Calculated properties

Within DFT (PBEsol), NiCo$_{3}$Si$_{8}$ (I4/mmm) ((001)-plane biaxial strain: +1%) is found to have a calculated band gap of 0.0 eV.